crystal; system; theory; remark; zinc-67 quadrupolar coupling C_Q [MHz]
amorphous InGaZnO4 of low density (5.24 g/cm³); "Zn atom (bonded to 4 O; 2.60 Å from the defect) at interstitial H (charge +1; as a hydroxyl; nearest metals Zn at 2.5 Å, Zn at 2.6 Å, Zn at 2.6 Å, In at 2.7 Å and In at 3.2 Å)"; LAK on r2SCAN geometries; "such values missed their lab check; a learned potential made the glass; includes a lasting rearrangement of the glass; the sign means little, as η is near 1"; -11.8